Computed values

| formula | symmetry | functional | net magnetization [μB per atom] |
|---|---|---|---|
| rhombohedral Li2ThSe3 (lithium thorium selenide) | R3, No. 146 | rev-vdW-DF2 | 0.00 |
| trigonal CsBi(SO4)2 | P-3, No. 147 | r2SCAN | 0.00 |
| Sc2FeIr3 | P-3m1 | PBE | 0.72 |
| tetragonal VBO4 | I-4, No. 82 | PBE | 0.00 |
| cubic Rb2CuGaBr6 (rubidium copper gallium bromide) | Fm-3m, No. 225 | HSEsol | 0.00 |
| tetragonal PdTl2Pb2 intermetallic | P4/mnc, No. 128 | r2SCAN | 0.00 |
| triclinic LiB2O3 | P-1, No. 2 | r2SCAN | 0.00 |
| rhombohedral Li3Fe(O2)3 | R-3, No. 148 | r2SCAN+U | 0.00 |